Calculated properties

Task: estimate the PET-OMAD-S (machine-learned potential) result for Ga2PSb [P-4m2].
Answer: wavenumber of the lowest-lying optical phonon at the Brillouin zone centre (negative if imaginary) 73.30 1/cm

Q: What does PET-OMat-S (machine-learned potential) give for trigonal tellurium [P3121] (under biaxial strain of -1% in the (0001) plane)?
A: The wavenumber of the lowest-lying optical phonon at the Brillouin zone centre (negative if imaginary) is 78.11 1/cm.